{"compound": "amorphous In-Ga-Zn-O (In:Ga:Zn = 2:1:3)", "system": "Zn atom (bonded to 4 O; 2.49 Å from the defect) at interstitial H (charge -1; as a hydroxyl; nearest metals Zn at 2.5 Å, In at 2.5 Å, Zn at 2.5 Å, Zn at 2.6 Å and In at 2.7 Å)", "method": "HSE06 on r2SCAN geometries", "remark": "such values missed their lab check; a learned potential made the glass; it may ionize in a larger cell; metals trap two of the electrons, and in HSE06 such forms are almost never as stable as charge +1", "⁶⁷Zn C_Q [MHz]": 23.6}
{"compound": "Ga-Zn-O in the amorphous phase (Ga:Zn at. ratio 1:2)", "system": "Zn atom (bonded to 4 O at 1.89 to 2.13 Å), pristine, quenched model 5", "method": "r2SCAN meta-GGA", "remark": "such values missed their lab check; a learned potential made the glass", "⁶⁷Zn C_Q [MHz]": -24.3, "EFG asymmetry parameter η": 0.69}
{"compound": "a-Al2O3 (7.2 OH/nm²)", "system": "C atom (bonded to 2 H and 2 C; one of 2 alike) of intact adsorbed BuNH2, adsorbed at a surface density of 0.90 × 10¹⁴ per cm²", "method": "HSE06 ΔSCF on r2SCAN+rVV10 geometries", "remark": "not checked against measurements; one small patch, and a learned potential made the glass; the surface is metastable, as it has a lower form", "core-level C 1s binding-energy shift (relative to C bonded to 2 H and 2 C in gaseous BuNH2, a mean over 2 such atoms) [eV]": -0.11}
{"compound": "the gas-phase protolysis NbI5 + HN(CH3)2 → Nb(N(CH3)2)I4 + HI", "method": "transition-state theory with Eckart tunneling on ωB97M-V//ωB97X-D3(BJ)", "remark": "this method missed its lab check on rates; one step's saddle wasn't found in DFT", "log₁₀[k∞(100 °C)/(cm³ molec⁻¹ s⁻¹)]": -16.5, "log₁₀[k∞(200 °C)/(cm³ molec⁻¹ s⁻¹)]": -16.1, "log₁₀[k∞(300 °C)/(cm³ molec⁻¹ s⁻¹)]": -15.8, "log₁₀[k∞(400 °C)/(cm³ molec⁻¹ s⁻¹)]": -15.6}
{"compound": "a-SiO2 terminated by OSi(CH3)3 (2.1 nm⁻²) and OH (2.1 nm⁻²)", "system": "C atom (in C2HF3O2; bonded to 2 O and C, and to C of the surface) of reacted CF3COOH (turned into C3H4F3O2 (with CH3 from the slab, on Si)), adsorbed at a surface density of 0.69 × 10¹⁴ per cm²", "method": "r2SCAN ΔSCF on r2SCAN+rVV10 geometries", "remark": "its lab check passed, but had no case like this; one small patch, and a learned potential made the glass; the surface is metastable, as it has a lower form; other products may be lower", "binding energy Eb of the carbon 1s level with respect to the vacuum level of the surface without adsorbates (calibrated to one measured line) [eV]": 293.48}
{"compound": "bare Ni(111)", "system": "ordered monolayer of the thiol C8H18S (R-SH → RS* + ½ H2, R = octyl)", "method": "r2SCAN+rVV10 on rev-vdW-DF2 geometries", "remark": "not checked against measurements; a small difference, which magnifies errors", "reaction energy per additional molecule as coverage goes from 3.85 to 4.81 nm⁻² (negative if favourable) [eV]": -2.1, "reaction energy per additional molecule as coverage goes from 4.81 to 5.50 nm⁻² (negative if favourable) [eV]": -2.8}
{"compound": "ordered Hf0.5Zr0.5O2", "space_group": "#7", "system": "vacancy on the O sublattice paired with the H interstitial, on the O sublattice with 2 Hf and 2 Zr neighbours, average bond length 2.19 Å, total magnetization 0 μB for q = -1 and 1 μB for q = -2, in a metastable structure at q = -2", "method": "HSE06 hybrid DFT", "remark": "from an extrapolated curve; such barriers missed their lab check, and real ones can be far lower", "electron capture barrier from Marcus theory (initial charge state -1) [eV]": 0.07}
{"compound": "the aqueous oxidation of the Si-Si bond of SiF3-SiH3 (a cluster model of silicon) by H2O2 with F⁻", "system": "3 further explicit waters, etchant at 1 mol/L, its parts already together, multistep oxidation", "method": "ωB97M-V/SMD//B3LYP-D4", "remark": "this method missed its lab check", "ΔG‡ at 25 °C (maximum rise in G from the reactants or any prior minimum) [kJ/mol]": 62.4, "common logarithm of the transition-state theory (TST) rate per bond per second with 1 molar pre-associated etchant at 25 °C": 1.9}
{"compound": "oxygen vacancy in TiN(001)/m-HfO2(010)/TiN(001) stack with 7.5 extra O atoms per nm²", "system": "4-fold Hf-coordinated site in m-HfO2, 9.7 Å from the electrode's outermost plane at interface 2, 9.4×10¹³ cm⁻²", "method": "LAK", "remark": "one site in one model", "defect charge state with EF aligned to the electrode Fermi level [e]": 1, "number of electrons donated to the metal gate by the defect, Bader partitioning": 0.37}
{"compound": "tetragonal Al3Ru2", "space_group": "#139", "system": "He interstitial, another low-energy site, He with 1 Al and 1 Ru neighbors, 1.14 Å from the nearest ideal Al lattice position", "method": "r2SCAN meta-GGA", "He vibrational energy ħω (lowest of three modes, frozen host lattice) [meV]": 47, "second-lowest of the three local vibrational mode energies of He (host atoms fixed) [meV]": 47, "highest He vibrational frequency ħω in the rigid-lattice approximation [meV]": 97}
{"compound": "OH-Si(111) (every atop Si site bearing one OH)", "system": "etch step (*Si)3Si(OH) + H2O(g) → (*Si)2Si(OH)2 + *SiH (H2O breaking the Si-Si back bond), periodic slab with a lateral area of 1.15 nm²", "method": "HSE06-D3(BJ)//r2SCAN+rVV10 with a ωB97M-V cluster correction", "remark": "r2SCAN+rVV10 missed its lab check on barriers", "E(TS) − E(adsorbed reactants) [eV]": 1.98, "E(TS) − E(separated reactants) [eV]": 1.23, "activation energy of the reverse reaction [eV]": 1.76}
{"compound": "OH-terminated anatase TiO2(001) (4.7 terminal OH nm⁻²)", "system": "surface Ti atom (bonded to 5 O, and to N of the adsorbate; 1.5 Å below the adsorbate-free surface's top heavy atom; one of 2 alike) beside intact adsorbed Hf(NMe2)4, adsorbed at a surface density of 0.78 × 10¹⁴ per cm²", "method": "r2SCAN+rVV10", "remark": "the real surface's full reconstruction is left out; at best metastable, as a reacted form is lower", "min. Ti-O bond distance [Å]": 1.81, "largest bond length d(Ti–O) [Å]": 2.12, "interatomic distance of the Ti-N bond (substrate to adsorbate) [Å]": 2.11}
{"compound": "the reaction Ti(N(CH3)2)2Cl2* + H* → Ti(N(CH3)2)Cl2* + HN(CH3)2* on Si-terminated C49-TiSi2(021) (axes a < c < b)", "method": "harmonic transition-state theory on r2SCAN+rVV10//rev-vdW-DF2", "remark": "the same calculation in rev-vdW-DF2 missed its lab check on barriers", "log10 of the forward rate constant in s⁻¹ at 200 °C, per site at unit coverages": -7.5, "log10 of the forward rate constant in s⁻¹ at 300 °C, per site at unit coverages": -3.8, "log10 of the forward rate constant in s⁻¹ at 400 °C, per site at unit coverages": -1.3, "log10 of the reverse rate constant in s⁻¹ at 300 °C, per site at unit coverages": -2.3}
{"compound": "HfO2/SiO2 on Si0.75Ge0.25(001) strained to Si", "system": "added O atom (bonded to 1 H at 0.96 Å and 1 Si at 1.63 Å with an angle of 117°; 0.9 Å into the amorphous SiO2 from the Si0.75Ge0.25/SiO2 interface at the channel's lower face) at a Si dangling bond (backed by two Ge and one O) with added OH (charge 0; 0.4 Å into the amorphous SiO2 from the Si0.75Ge0.25/SiO2 interface at the channel's lower face) in a stack", "method": "PBEsol ΔSCF on HSE06 geometries", "remark": "atoms' shifts narrowly missed their lab check; one small model of the interface; the alloy is an ordered stand-in", "O 1s binding energy shift with respect to the average peak position within the amorphous SiO2 on top of the channel without the defect [eV]": -0.49, "initial-state part of the O 1s shift relative to the mean line inside the amorphous SiO2 on the channel's upper face without the defect [eV]": -0.13, "final-state ΔEB of O 1s relative to the mean line in amorphous SiO2 on the channel's upper surface without the defect [eV]": -0.36}
{"compound": "cubic Ta (tantalum metal)", "space_group": "#229", "system": "N bound to a monovacancy, relative to the vacancy-free host, N adjacent to 6 Ta, NH3 as N source and H2 as by-product", "method": "PBEsol on rescaled r2SCAN geometries", "remark": "not checked against measurements", "solution energy without ZPE correction [eV]": 1.28, "dissolution energy with r2SCAN zero-point correction [eV]": 0.88}
{"compound": "clean monoclinic HfO2(001) slab", "system": "surface Hf atom (bonded to 6 O, and to Cl of the adsorbate; 1.1 Å below the adsorbate-free surface's top heavy atom) beside intact adsorbed HfCl4, adsorbed at a surface density of 0.95 × 10¹⁴ per cm²", "method": "r2SCAN on r2SCAN+rVV10 geometries", "remark": "the surface is metastable, as it has a lower form; partly dissociated, with a bond stretched by over 18%; a bond of the surface opens", "Hf Bader charge (ground state) [e]": 2.63, "final-state partial charge on Hf from Bader analysis, including the charge of the core hole [e]": 2.77}
{"compound": "gas-phase ligand exchange between NiCl2 and Al(C2H5)3 to form Ni(C2H5)Cl and Al(C2H5)2Cl", "method": "ωB97M-V//ωB97X-D3(BJ)", "remark": "not checked against measurements", "singlet TS enthalpy at 298 K with respect to the isolated reactants (step 2 of 2) [kJ/mol]": -89.3}
{"compound": "SiO2 on Si0.75Ge0.25(110) strained to Si", "system": "Si dangling bond (backed by three Si, a centre of the Pb family) near the interface, 0.9 Å into the Si0.75Ge0.25 from interface 1, total charge -1, reaction: Si-H + H in a bond of the channel → bare Si + H2", "method": "r2SCAN meta-GGA", "remark": "one path at one site in one model; the bonds that change differ from those named; only H's modes are counted; the same calculation in HSE06 missed its lab check", "vibrational zero-point term in the forward activation barrier for ¹H [eV]": -0.121, "forward-barrier shift from zero-point motion with deuterium [eV]": -0.086, "ΔE_ZPE,rev (H) [eV]": -0.057, "zero-point energy correction to the reverse barrier for deuterium [eV]": -0.040, "change in reaction energy due to zero-point energy, for hydrogen [eV]": -0.065, "zero-point energy contribution to ΔE of reaction, with deuterium [eV]": -0.046}
{"compound": "cubic RuAl (ruthenium aluminide)", "space_group": "#221", "system": "iodine trapped by the ruthenium vacancy, I coordinated by 7 Ru and 7 Al, one Al displaced from its lattice site onto the Ru sublattice", "method": "r2SCAN meta-GGA", "I vibrational energy ħω (lowest of three modes, frozen host lattice) [meV]": 24, "second-lowest of the three local vibrational mode energies of I (host atoms fixed) [meV]": 25, "highest I vibrational frequency ħω in the rigid-lattice approximation [meV]": 25}
{"compound": "Ga-Zn-O in the amorphous phase (Ga:Zn at. ratio 5:1)", "system": "O atom (bonded to 3 Ga; 2.65 Å from the defect) at an O vacancy (charge 0; the missing O was bonded to 3 Ga; nearest metals Ga at 1.3 Å, Ga at 1.4 Å, Ga at 3.0 Å, Ga at 3.2 Å and Ga at 3.5 Å)", "method": "r2SCAN meta-GGA", "remark": "not checked against measurements; a learned potential made the glass; includes a lasting rearrangement of the glass; with the core hole its sign may differ", "O 1s binding energy shift in the initial-state approximation, relative to the O mean in the pristine film [eV]": 0.00, "initial-state O 1s core-level binding energy shift relative to the same atom in the defect-free structure [eV]": 0.21}
{"compound": "monoclinic HfO2(010) between Pt(111) electrodes", "system": "Pt atom (bonded to 1 C at 1.98 Å, 6 Pt at 2.70 to 3.08 Å and 1 Hf at 3.06 Å; bonded to the added C; 0.3 Å outside the electrode's outer plane) at C on O's site (1.3 Å outside the electrode's outer plane) in a stack", "method": "r2SCAN meta-GGA", "remark": "one small model of the interface; atoms move off their sites", "Pt Bader charge (ground state) [e]": -0.07}
{"compound": "hexagonal TaB2 (tantalum diboride)", "space_group": "#191", "system": "diffusion of interstitial Cd", "method": "r2SCAN meta-GGA", "μ(Cd) in the lowest-energy state [Bohr magnetons]": 0, "ΔV_rel (ground state) [Å³]": 28.8, "minimum Cd-B distance in the ground state [Å]": 2.06, "minimum Cd-Ta distance in the ground state [Å]": 2.62}
{"compound": "the aqueous oxidation of the Si-H bond of SiH2(NH2)-H (a cluster model of hydrogen-rich nitride or polysilazane) by peracetic acid", "system": "3 further explicit waters, etchant at 1 mol/L, multistep oxidation", "method": "ωB97M-V/SMD//B3LYP-D4", "remark": "this method missed its lab check; probably overstates the barrier, as another protonated group would leave first", "ΔG‡ at 25 °C (maximum rise in G from the reactants or any prior minimum) [kJ/mol]": 67.6, "base-10 logarithm of the per-bond Eyring rate in s⁻¹ at 25 °C and an etchant concentration of 1 mol L⁻¹": 0.9, "common logarithm of the per-bond second-order rate constant k2 in L mol⁻¹ s⁻¹ (Eyring theory, 25 °C, infinite dilution)": 4.9}
{"compound": "gas-phase dissociative ionization e⁻ + TiCp(NH2)2 → TiCp(NH2) + NH2⁺ + 2 e⁻", "method": "CCSD(T)//ωB97X-D3(BJ)", "remark": "not checked against measurements", "thermodynamic threshold (T = 0 K) [eV]": 15.15}
{"compound": "the aqueous cleavage of the Ge-Si bond of GeH2(SiH3)-SiH3 (a cluster model of SiGe) by OH⁻", "system": "1 further explicit water, etchant at 1 mol/L, direct path with no adduct", "method": "LC-ωPBE-D3(BJ)/SMD//B3LYP-D4", "remark": "this method missed its lab check; with so few waters the separated reactants lie too high, so the etchant seems too reactive", "free energy of the pre-reaction complex with respect to the isolated reactants at 25 °C [kJ/mol]": 27.4, "Gibbs free energy change from the isolated reactants to the first transition state, where the germanium–oxygen bond forms and the germanium–silicon bond breaks, at 25 °C [kJ/mol]": 96.4, "ΔG(INT) relative to isolated reactants (bond cleaved, new group on central atom, T = 25 °C) [kJ/mol]": 91.5, "TS2 free energy referenced to the free reactants (H-transfer step, T = 25 °C) [kJ/mol]": 105.6, "free energy of the product complex with respect to the isolated reactants at 25 °C [kJ/mol]": 31.8}
{"compound": "oxygen vacancy, amorphous InGaZnO4, 270 K/ps cooling", "system": "avg. over sites", "method": "HSE06 hybrid DFT", "remark": "a learned potential made the glass; not checked against measurements; the RPA puts such levels lower in energy; some of its traps are shallow in r2SCAN, and may ionise in a larger cell", "E_CBM - E(2+/0) [eV]": -0.12, "Ec − E(+2/0), both charge states taken after any downhill hop [eV]": -0.14}
{"compound": "N2H4* → NH2NH* + H* step on the (0001) facet of Ru precovered with 1.3 COD per nm²", "system": "1.59 nm² cell, cod: 1,5-cyclooctadiene", "method": "harmonic transition-state theory on rev-vdW-DF2", "remark": "this method missed its lab check on clean surfaces' barriers; any barrier to entering the layer is left out", "log10 of the reactive uptake coefficient at 300 °C, excluding site blocking by the layer": 0.0}
{"compound": "Si3N4(0001) (β phase, NH2: 6.0 nm⁻², NH: 6.0 nm⁻²)", "system": "I atom (in I3Si; bonded to Si; one of 3 alike) of the adsorbed product of the step N-H* + SiI4 → N-SiI3* + HI, adsorbed at a surface density of 0.67 × 10¹⁴ per cm²", "method": "r2SCAN on r2SCAN+rVV10 geometries", "remark": "the product may have lower forms", "I Bader charge (ground state) [e]": -0.54, "final-state partial charge on I from Bader analysis, including the charge of the core hole [e]": 0.10, "increase in the adsorbate's Bader electron population with the core hole (an overestimate of the charge transfer)": 0.17, "peak-to-peak variation of the initial-state iodine 3d5/2 shift among like atoms [eV]": 0.26}
{"compound": "second intermediate (Int2) for OH⁻ attack on GeH(SiH3)F-SiH3 (a cluster representing SiGe) leading to Ge–Si bond rupture in water", "system": "3 further explicit waters, etchant at 1 mol/L, associative path; at this point: with the bond broken and a new group on the center", "method": "B3LYP-D4/C-PCM", "internuclear distance of the scissile Ge–Si bond to the leaving group [Å]": 4.166, "germanium–oxygen distance in the new bond [Å]": 1.795, "new bond–leaving group bond angle [deg]": 49}
{"compound": "elementary step SiH4* + Br* → SiH3* + HBr* on hexagonal MoSi2(10-11) with Si termination", "method": "harmonic transition-state theory on rev-vdW-DF2", "remark": "this method missed its lab check on barriers", "log10 of the reverse rate constant in s⁻¹ at 300 °C, per site at unit coverages": 3.1}
{"compound": "amorphous In-Ga-Zn oxide (In:Ga:Zn = 2:1:2)", "system": "O atom (bonded to 2 In and 1 Ga; to 3 In and 1 Ga without the defect; 2.75 Å from the defect) at an O vacancy (charge +2; the missing O was bonded to 2 In, 1 Ga and 1 Zn; nearest metals Ga at 2.1 Å, Zn at 2.4 Å, In at 2.4 Å, In at 2.7 Å and Ga at 3.0 Å)", "method": "LAK on r2SCAN geometries", "remark": "such values missed their lab check; a learned potential made the glass; includes a lasting rearrangement of the glass", "C_Q (e²qQ/h) of ¹⁷O [MHz]": 2.96}
{"compound": "reactant complex of the gas-phase abstraction MoHCp(CO)3 + O → MoCp(CO)3 + OH", "system": "in the S = 1 spin state", "method": "ωB97M-V//ωB97X-D3(BJ)", "remark": "not checked against measurements", "enthalpy relative to the separated reactants at 298 K [kJ/mol]": -121.7}